First-principles data

1. Bi$_2$Ge$_3$Te$_6$ (R3m, #160), cell and coordinates from the r²SCAN meta-GGA: r²SCAN (remark: without dispersion, so weakly bound layers or chains may lie too far apart; its Fermi surface is small, so slight doping could change this greatly; it has a gap, or nearly one, in some functional, so may be no metal) G/A (ballistic) across (0001) 0.0174 ×10¹⁵ S/m², G/A (ballistic) across (10$\bar{1}$0) 0.0244 ×10¹⁵ S/m², G/A (ballistic) across (11$\bar{2}$0) 0.0251 ×10¹⁵ S/m², G/A (ballistic) across (10$\bar{1}$1) 0.0245 ×10¹⁵ S/m²
2. TiN (Fm-3m), in tension along [110], other stresses relaxed: r²SCAN volumetric strain at a tensile strain of 1% 0.5 %, volumetric strain at a tensile strain of 2.5% 1.4 %, volumetric strain at a tensile strain of 5% 2.7 %, volumetric strain at a tensile strain of 7.5% 4.1 %, volumetric strain at a tensile strain of 10% 5.4 %, volumetric strain at a tensile strain of 12.5% 6.8 %
3. SiF$_2$I(a) → SiFI(a) + F(a) on the Si-terminated (10$\bar{1}$2) face of NbSi$_2$: harmonic transition-state theory on optB88-vdW//rev-vdW-DF2 (remark: the same calculation in rev-vdW-DF2 missed its lab check on barriers) 200 °C forward rate constant, log10(k/s⁻¹) 6.4, 300 °C forward rate constant, log10(k/s⁻¹) 7.5, 400 °C forward rate constant, log10(k/s⁻¹) 8.2, log10 of the site-normalized backward rate constant in s⁻¹ at unit coverages, 300 °C 10.8
4. the first transition state in the aqueous cleavage of the Ga-O bond of Ga(OH)2(H2O)-OZn(OH)(H2O)2 (a cluster model of an oxide of In, Ga, Zn or Sn, such as IGZO or ITO) by H2O2 (keeping its O-O bond), 3 further explicit waters, etchant at 1 mol/L, a path on which the metal first binds the new group; at this point: Ga-O forms and H transfer: B3LYP-D4/C-PCM internuclear distance of the scissile Ga–O bond to the leaving group 1.923 Å, magnitude of the imaginary vibrational frequency 408 cm⁻¹, d(Ga–O) of the forming bond 2.250 Å, angle between the incoming and leaving groups at the reaction center 85 °
5. gaseous Si(tBu)F2, name: (tert-butyl)difluorosilicon: binary-encounter-Bethe (BEB) theory on Hartree-Fock orbitals with an ωB97M-V threshold (remark: not checked against measurements) total ionisation cross section σ$_{ion}$ for 70 eV electrons 14.3 Å², total ionisation cross section σ$_{ion}$ for 100 eV electrons 14.3 Å², total ionisation cross section σ$_{ion}$ for 200 eV electrons 11.8 Å², total ionisation cross section σ$_{ion}$ for 500 eV electrons 7.12 Å², total ionisation cross section σ$_{ion}$ for 1000 eV electrons 4.37 Å²
6. LaCu$_2$ (P6/mmm, #191), cell and coordinates from the r²SCAN meta-GGA: r²SCAN v$_F$ (Fermi-surface average) 6.37 ×10⁵ m/s
7. interstitial oxygen near the interface between amorphous HfO$_2$ and the underlying amorphous InGaZnO$_4$, 0.5 Å into the amorphous HfO2 from interface 1, bonded to 1 O + 1 Zn at charge +2, bonded to 1 Hf + 1 In + 1 Zn at charge -2: HSE06 (remark: one site in one model; the glass itself may hold the carrier; a broken-symmetry spin state; its depth differs with its charge; this method missed its lab check; includes rebonding) Franck–Condon (vertical) transition level from charge +2 to +1, above E$_v$ of a-InGaZnO$_4$ 1.82 eV, energy gained by relaxing the defect in charge state +1 from the geometry of charge state +2 1.42 eV, ΔQ between the relaxed geometries of charge states +2 and +1 4.2 amu^½ Å
8. Al-doped tetragonal (P42/nmc) Hf$_{0.5}$Zr$_{0.5}$O$_2$ with Al on 12.5% of cation sites and compensating vacancies on 3.12% of O sites, cell and ions relaxed to zero stress, single Hf$_{14}$Zr$_{14}$Al$_4$O$_{62}$ SQS cell: r²SCAN+rVV10 (remark: the tetragonal cell is distorted, and is tetragonal only on average) cell volume per cation 32.68 Å³
9. (2×1)-reconstructed Ge(100) surface with each dimer atom capped by a single H, band of the C-H stretch of CH2 bonded to C and N (the higher in wavenumber of 2 such; one mode per cell) at the reacting site after the step Ge-H* + Hf(NEtMe)4 → Ge-Hf(NEtMe)3* + HNEtMe, computational cell 1.3 nm² in area: r²SCAN+rVV10 (remark: the product may have lower forms) average length of the bonds undergoing the stretching vibration 1.096 Å, bond-parallel Cartesian force constant k$_∥$ between the two bonded atoms 28.9 eV/Å²
10. tetragonal zirconium(IV) oxide, substitutional fluorine impurity at the oxygen site: r²SCAN Bader charge of the F atom in charge state +1 -0.82 e, Bader charge of the F atom in charge state -1 -0.81 e
11. one Ta atom on an unsupported 1H-MoS$_2$ monolayer in which a single Mo is replaced with Nb: r²SCAN+rVV10 (remark: this method missed its lab check; a lower state that displaces an atom of the sheet isn't counted) depth of the deepest binding site below the free-atom energy (positive if bound) 4.83 eV, energy relative to bulk Ta at its deepest site 3.48 eV, energy at the global minimum site vs. adatom on the pristine sheet -1.71 eV
12. the gas-phase dissociation HfCpCl2 → HfCpCl + Cl: CCSD(T)//ωB97X-D3(BJ) (remark: not checked against measurements; a ground state's spin is unsure) bond dissociation energy (BDE) at 0 K 5.21 eV